Q: What does DFT (LDA) give for BaAuO2 (C2/m, #12)?
A: The density of states N(E) averaged over approximately EF ± 0.4 eV is 1.098 states/eV per atom.